Calculated properties

CaCu3O4 [Cmmm, #65] by DFT (LDA) → density of states N(E) averaged over approximately EF ± 0.4 eV 0.369 states/eV per atom, maximum local spin moment 0.000 μB
CaSb2 [Fddd, #70], substitutional Ga on the Sb site (next to 4 Ca and 8 Sb), 1 in 16 by HSE12s (remark: doubtful) → density of states N(E) averaged over approximately EF ± 0.4 eV 0.271 states/eV per atom
Fe3Ni4Al [I4/mmm] by DFT (r2SCAN) → density of states N(E) averaged over approximately EF ± 0.4 eV 0.600 states/eV per atom, degree of spin polarisation around EF -47.05 %, maximum local spin moment 3.043 μB
Ti4NbAl11 [P4mm, #99], substitutional Hf on the Nb site, 1 in 4 by DFT-PBEsol → density of states N(E) averaged over approximately EF ± 0.4 eV 0.441 states/eV per atom